formula & symmetry & case & method & remark & axial ⁹¹Zr hyperfine coupling b (A∥ = a + 2b) [MHz] \\
\hline
monoclinic ZrO2 & P21/c & Cl–Ta complex (Cl_O–Ta_Zr), charge -1, spin 1/2, on the O site with 3 Zr at a mean 2.09 Å, about C1 symmetry, nucleus: Zr with 7 O at 2.07 to 2.30 Å, 3.39 Å from the atom with the most spin & r2SCAN on HSE06 geometries & hardly checked against measurements for such a metal; this charge is never the stable one; the isotropic part lacks core polarization; in a test radical the isotropic part was over 25% off the all-electron value & 0.61 \\